Computed values

PBEsol gives Rb₂CdICl₃ (space group Immm) a mean distance from I to its nearest neighbour of 2.874 Å.